Calculations on S on O's site next to interstitial Na in α-quartz SiO2 (P3221) with PBE0 (remark: S_O–Na_i(+3) may not be converged; the host may rearrange around S_O–Na_i(+3)) yield a transition level (0/3+) above Ev of 2.65 eV.